First-principles data

* silver nickel indium antimonide AgNi2InSb (#156), cell parameters taken from CoNi2InSb: DFT-r2SCAN e-ph resistivity at 300 K (I ∥ ab) 5.919 μΩ cm, c-axis ρ_e-ph at 300 K 16.51 μΩ cm, EPC constant λ 0.177, electron mean free path at 300 K 17.24 nm
* ordered In0.6Ga0.2Al0.2N (#160): DFT-HSE06 atomic volume 13.6 Å^3/atom
* magnesium nickel phosphide MgNiP (#139): PET-OMat-S (machine-learned potential) elastic stiffness coefficient c44 48.95 GPa, ν (Hill average) 0.291, longitudinal sound velocity v_l (polycrystalline) 6.299 km s⁻¹, transverse elastic wave velocity in the polycrystal 3.417 km s⁻¹, Debye temperature from elastic constants 468.4 K
* intermetallic Lu3Zr (#221): DFT-r2SCAN wavenumber of the lowest-lying optical phonon at the Brillouin zone centre (negative if imaginary) 92.38 cm^-1
* D022 NbPd3 (I4/mmm), +1.8% shear strain between [110] and [001]: DFT-r2SCAN wavenumber of the lowest-lying optical phonon at the Brillouin zone centre (negative if imaginary) 145.3 cm^-1
* δ-Al3Ni2 (P-3m1): MACE-MPA-0 (machine-learned potential) (remark: without LO-TO splitting) ω_max(Γ) 361 cm^-1
* iridium aluminum sulfide IrAlS (#31): PET-OMat-S (machine-learned potential) wavenumber of the lowest-lying optical phonon at the Brillouin zone centre (negative if imaginary) 91.12 cm^-1, isotropic average of the lattice thermal conductivity tensor at 300 K 20.06 W/(m·K), average lattice thermal conductivity of the isotopically pure crystal at 300 K 20.31 W/(m·K)
* intermetallic RhPdZnGa (#99): DFT-HSE06 (remark: doubtful: it includes the strain energy of another functional's geometry) formation energy -0.80 eV per atom